First-principles data

compound, symmetry, case, functional, remark, result
(2×1) Si(001) with H termination everywhere else, -, "band of the bend of H bonded to Ge and Si (the higher in wavenumber of 2 such; one mode per cell) at the reacting site after the step Cl* + H* → HCl(g) (with both atoms from the first of two neighbouring top atoms that aren't dimerised (SiH-Cl and GeH-H); each site atom also has an outer H), supercell cross-section 2.4 nm²", rev-vdW-DF2, the product may have lower forms, wave number (harmonic) 695 cm-1
alpha-aluminium oxide, -, "hydrogen at an interstitial site complexed with a carbon dopant on an oxygen site (Hᵢ–C_O), charge -1, C1 symmetry, local vibrational mode: the 3rd highest of 4, an asymmetric Al-C-Al stretch", HSE06 at r²SCAN's lattice, "its lab check passed, but had no case like this", wave number within the harmonic approximation 1025 cm-1
"SiO₂(101) (α-cristobalite, 4.9 NH₂/nm²)", -, "band of the N-H stretch of NH bonded to Hf and Si (one mode per cell) at the reacting site after the step N-H* + HfCl4 → N-HfCl3* + HCl, supercell cross-section 1.6 nm²", r²SCAN+rVV10, such values missed their lab check in r2SCAN+rVV10; one of several forms of this termination; the product may have lower forms, wave number (harmonic) 3396 cm-1; 0→1 transition wavenumber (Morse oscillator estimate) 3239 cm-1; harmonic frequency of the deuterated isotopologue (D replacing H) 2478 cm-1
4H-carborundum, -, "silicon-on-carbon antisite complexed with a chlorine dopant on a carbon site (Si_C–Cl_C), 4H polytype, charge +3, C1 symmetry, local vibrational mode: the 2nd highest of 2, in a phonon gap", PBEsol at r²SCAN's lattice, "its lab check passed, but had no case like this", wave number within the harmonic approximation 669 cm-1
hydroxyl-covered wurtzite-type ZnO(0001) with 5.6 bridged OH groups per nm², -, "band of the antisymmetric Si-C stretch of CH3 bonded to Si (mixed with the rock of CH3 bonded to Si; one mode per cell) at the reacting site after the step O-H* + SiMe3(NMe2) → O-SiMe3* + HNMe2, supercell cross-section 1.1 nm²", rev-vdW-DF2, such values missed their lab check in r2SCAN+rVV10; the slab has an unscreened polarization field; the product may have lower forms, wave number (harmonic) 653 cm-1
gaseous CHI, -, name: iodomethylene, ωB97X-D3(BJ), a ground state's spin is unsure, harmonic frequency 1 of 3 (lowest to highest) 639 cm-1; harmonic frequency 2 of 3 (lowest to highest) 919 cm-1; harmonic frequency 3 of 3 (lowest to highest) 3016 cm-1
gaseous MgClI⁺, -, "doublet, cation of: chloroiodomagnesium", ωB97X-D3(BJ), -, harmonic frequency 1 of 4 (lowest to highest) 45 cm-1; harmonic frequency 2 of 4 (lowest to highest) 52 cm-1; harmonic frequency 3 of 4 (lowest to highest) 175 cm-1; harmonic frequency 4 of 4 (lowest to highest) 584 cm-1
gaseous NbBr2⁻, -, "quintet, anion of: niobium dibromide", ωB97X-D3(BJ), a ground state's spin is unsure, harmonic frequency 3 of 4 (lowest to highest) 175 cm-1; harmonic frequency 4 of 4 (lowest to highest) 257 cm-1
GaN(0001) with NH₂ and NH₃ coadsorbed in a 3:1 ratio and occupying all top-layer Ga sites, -, "band of the scissor of NH2 bonded to Ga (the 4th highest in wavenumber of 4 such; 3 modes per cell), supercell cross-section 1.0 nm²", rev-vdW-DF2, the slab has an unscreened polarization field, ω_harm (intensity-weighted mean) 1480 cm-1
monoclinic zirconium oxide, P2₁/c, "hydrogen at an interstitial site complexed with a carbon dopant on an oxygen site (Hᵢ–C_O), charge +3, at a 3-fold site of O, C1 symmetry, local vibrational mode: the 3rd highest of 5, a bend or wag of H across its bond to C", HSE06 at r²SCAN's lattice, -, wave number within the harmonic approximation 1174 cm-1
hydroxylated bixbyite-phase In₂O₃(111) with 3.4 × 10¹⁴ bridging OH per cm², -, "band of the antisymmetric C-H stretch of CH3 bonded to Si (6 modes per cell) at the reacting site after the step O-H* + SiMe3(NMe2) → O-SiMe3* + HNMe2, supercell cross-section 1.8 nm²", rev-vdW-DF2, such values missed their lab check in r2SCAN+rVV10; the product may have lower forms, ω_harm (intensity-weighted mean) 2994 cm-1
β-Si₃N₄(0001) with NH₂ and NH coverages of 6.0 and 6.0 nm⁻², -, "band of the twist of NH2 bonded to Hf and Si (one mode per cell) at the reacting site after the step N-H* + Hf(NEtMe)4 → N-Hf(NEtMe)3* + HNEtMe, supercell cross-section 1.5 nm²", PBEsol, such values missed their lab check in r2SCAN+rVV10; the product may have lower forms, wave number (harmonic) 917 cm-1
(1̄11) facet of monoclinic HfO₂ hydroxylated to 2.3 terminal and 2.3 bridging OH sites per nm², -, "band of the antisymmetric Hf-O stretch of O bonded to two Hf (mixed with the antisymmetric Hf-O stretch of O bonded to three Hf; one mode per cell) at the reacting site after the step (O)2HfCl2* + H2O → (O)2HfCl(OH)* + HCl (earlier: HfCl4 binds at O-H and loses Cl as HCl, then the grafted group loses Cl as HCl to another O-H), supercell cross-section 1.3 nm²", r²SCAN+rVV10, such values missed their lab check in r2SCAN+rVV10; the product may have lower forms, wave number (harmonic) 727 cm-1; harmonic frequency of the deuterated isotopologue (D replacing H) 728 cm-1
gaseous InOI, -, name: iodooxoindium, ωB97X-D3(BJ), -, harmonic frequency 1 of 4 (lowest to highest) 117 cm-1; harmonic frequency 2 of 4 (lowest to highest) 119 cm-1; harmonic frequency 3 of 4 (lowest to highest) 238 cm-1; harmonic frequency 4 of 4 (lowest to highest) 828 cm-1
(2×1)-reconstructed Ge(100) surface with each dimer capped by one OH and one H and all OH on the same side of the row, -, "band of the umbrella of CH3 bonded to N (3 modes per cell) at the reacting site after the step O-H* + Hf(NEtMe)4 → O-Hf(NEtMe)3* + HNEtMe, supercell cross-section 1.3 nm²", PBEsol, the product may have lower forms, ω_harm (intensity-weighted mean) 1377 cm-1
"hydrogen-terminated Si₀.₅Ge₀.₅(100) (2×1 reconstruction, one hydrogen atom at each end of every dimer)", -, "band of the antisymmetric Hf-Cl stretch of Cl bonded to Hf (2 modes per cell) at the reacting site after the step Si-H* + HfCl4 → Si-HfCl3* + HCl, supercell cross-section 1.2 nm²", rev-vdW-DF2, one random arrangement of the alloy; the product may have lower forms, ω_harm (intensity-weighted mean) 384 cm-1